Simulation summary

Crystal, Symmetry, Theory, Remark, Formation energy [eV/atom]
trigonal Ba₂NbS₆Ti, P-3m1, revPBE, doubtful: it includes the strain energy of another functional's geometry, -1.51